{"formula": "Si(001)-2×1 surface without adsorbates", "case": "band of the antisymmetric C-H stretch of CH3 bonded to Si (2 modes per cell) at the reacting site after the step SiH3CH3(g) → SiH2CH3* + H* (at neighbouring atoms of two dimers in one row (bare Si and bare Ge)), simulation cell of 2.4 nm²", "xc": "GGA-PBEsol", "remark": "the product may have lower forms", "harmonic band position averaged over modes with intensities as weights [1/cm]": 3036}